Calculated properties

Sr4Rh (Cmce)
functional: r2SCAN
bulk modulus: 16 GPa

CdTa16C8As7 (P-6m2)
functional: r2SCAN
bulk modulus: 227 GPa

silver tetrathioarsenate (Ag3AsS4) (Pmn2_1)
functional: r2SCAN
bulk modulus: 47 GPa

dirubidium carbonate (Rb2CO3) (P2_1/c)
functional: r2SCAN+rVV10
bulk modulus: 31 GPa

CdHf15Ge16 (Cm)
functional: r2SCAN
bulk modulus: 130 GPa

SnCu2SeS2 (Cmc2_1)
functional: r2SCAN
bulk modulus: 69 GPa

Si2Te (I-42m)
functional: r2SCAN+rVV10
bulk modulus: 52 GPa

Ca2TiRuO6 (P21/c)
functional: r2SCAN
bulk modulus: 193 GPa

NiNd2BaO5 (Immm)
functional: r2SCAN+U
bulk modulus: 132 GPa

Mo5Cu4O17 (P-1)
functional: r2SCAN
bulk modulus: 86 GPa

Ca3HgN (Pm-3m)
functional: PBEsol
bulk modulus: 53 GPa

V4KO10 (Cmcm)
functional: r2SCAN
bulk modulus: 70 GPa

Mo5GeB2 (I4/mcm)
functional: LDA
bulk modulus: 291 GPa

As2TeSe2 (C2/m)
functional: r2SCAN+rVV10
bulk modulus: 27 GPa

PdSrSi (P2_13)
functional: r2SCAN
bulk modulus: 75 GPa

AlCo2Si2 (P-3m1)
functional: LDA
bulk modulus: 204 GPa

HfSc4N4 (C2/m)
functional: r2SCAN
bulk modulus: 180 GPa

MnCu2GeTe4 (I-42m)
functional: r2SCAN
bulk modulus: 51 GPa

PbCaTe2 (R-3m)
functional: r2SCAN+rVV10
bulk modulus: 43 GPa

marcasite-type FeP2 (Pnnm)
functional: r2SCAN
bulk modulus: 188 GPa

potassium metaplumbate (K2PbO3) (Cmc2_1)
functional: r2SCAN
bulk modulus: 45 GPa

PtRuV2 (Cmmm)
functional: r2SCAN
bulk modulus: 244 GPa

Co23B6 (Fm-3m)
functional: r2SCAN
bulk modulus: 233 GPa

samarium sesquitelluride (Sm2Te3) (Immm)
functional: r2SCAN+rVV10
bulk modulus: 33 GPa